Q: What does PBE+D3(BJ) give for VCl₂ (space group C2/m, monoclinic)?
A: The magnetic moment per atom is 0.00 μB/atom.

Task: estimate the LDA result for BiSbS₃ (space group R3m, rhombohedral).
Answer: B0 48 GPa

Q: What does PBE give for Hf₂Zr₂NbN₅ (space group I4/mmm, tetragonal) (-2% biaxial strain in the (110) plane)?
A: The a-axis lattice constant is 3.182 angstrom, the length of lattice vector c is 22.33 angstrom, the ρ_calc is 10.32 g/cm3, the mean nearest-neighbour (NN) spacing is 2.204 angstrom, the shortest N nearest-neighbour distance is 2.167 angstrom and the distance from nitrogen to the furthest atom in its first coordination sphere is 2.287 angstrom.

Task: estimate the PET-MAD-S 1.6+D3(BJ) (machine-learned potential) result for Na₃H₆TaO₇ (space group R3, rhombohedral) (+2.4% biaxial strain in the (0001) plane, other dimensions held).
Answer: E_strain 3.279 meV per atom and mean in-plane stress (negative in compression) 2.161 GPa

Task: estimate the MACE-MPA-0 (machine-learned potential) result for CaCdAsI (space group Pmm2, orthorhombic) (+3% uniaxial strain along [001], other dimensions held).
Answer: E_strain 3.194 meV per atom and uniaxial normal stress (compression negative) 0.886 GPa

Task: estimate the PBE result for ordered Ta₁.₅Nb₀.₅O₅ (space group Pmm2, orthorhombic) (+1% biaxial strain in the (001) plane).
Answer: calculated direct gap Eg,dir 2.403 eV

Q: What does r2SCAN give for Pd (space group Fm3̄m, cubic)?
A: The density of states N(E) averaged over approximately EF ± 0.2 eV is 2.054 states/eV per atom, the mean magnitude of the group velocity on the Fermi surface is 2.901 10⁵ m/s, the VRH shear modulus G is 42.53 GPa, the Young's modulus E in the Hill approximation is 118.5 GPa, the C11 is 215.2 GPa and the C12 is 169.9 GPa.
In the lab, it shows a shear modulus of 44.1 GPa (polycrystal, 293 K), a Young's modulus of 121 GPa (isotropic mean value), a C11 of 227.1 GPa (cubic, single crystal) and a C12 of 176 GPa (fcc, 298 K).

Q: What does PBE+D3(BJ) give for Ga₅AlAs₆ (space group P3m1, trigonal) (-1.6% uniaxial strain along [1-100]) (remark: doubtful: the gap is so narrow that the bands may be inverted)?
A: The me* is 0.02 m_e.